DFT results

ZnNS₃ (C2/m, No. 12)
functional: TASK
density of states within about 0.2 eV of the Fermi level: 0.096 states/eV per atom